Calculated properties

- Na$_5$PS [No. 123]: DFT (PBEsol) (remark: doubtful) average ε$_∞$ 6.258, direction-averaged n(0) 2.502
- Hf$_3$TiRh$_4$Bi$_4$ [No. 215]: EV93 birefringence n$_∥$ − n$_⊥$ relative to the optic axis 0.000
- In$_3$Al$_2$NP$_4$ [No. 44]: SevenNet-l3i5 (machine-learned potential) bulk modulus B$_0$ 68 GPa
- KTlIn$_2$Cl$_4$ [No. 10]: SevenNet-0 (machine-learned potential) Hill shear modulus 5.27 GPa, isotropic Young's modulus in the Voigt–Reuss–Hill (VRH) scheme 14.58 GPa, ν$_{VRH}$ 0.382, aggregate compressional wave velocity V$_P$ 2.687 km s⁻¹, isotropic aggregate V$_S$ 1.173 km s⁻¹, θ$_D$ from elastic constants 122.6 K